Simulation summary

Compound & Case & Method & Mean length of its Al-O bonds to the surface before the kick [Å] & Mean length of its Al-F bonds to the surface before the kick [Å] & Al-F interatomic distance within the group, before the kick [Å] & Q_Bader(group) before recoil [e] & q_Bader of the kicked Al (before the kick) [e] & pre-recoil average Bader net charge of the fluorine atoms bonded to it [e] \\
\hline
fluorinated (1-102) surface of α-Al2O3, with 8.2 terminal and 8.2 bridging F per nm² & recoil ejection of AlF from the surface, outward-normal kick to the whole AlF group, 3 Al-O and 2 Al-F bonds to the surface, Al 1.57 Å below the highest atom, 1.22 nm² cell, 0 K & DFT (r2SCAN) & 1.98 & 1.95 & 1.63 & 1.71 & 2.52 & -0.90 \\